Crystal & Symmetry & Case & Method & Shortest B-Co distance [Å] & Shortest B-Si distance [Å] & Distance of B from the nearest ideal Si site (a vacated one) [Å] & Length of B's hop [Å] \\
\hline
cubic cobalt disilicide & #225 & boron hopping between interstitial positions, resting state B_Co plus kicked-out Co, rate-limiting saddle of three-dimensional migration, CN = 2 Co + 3 Si, off-lattice host Si & r²SCAN & 1.81 & 1.86 & 0.98 & 1.23 \\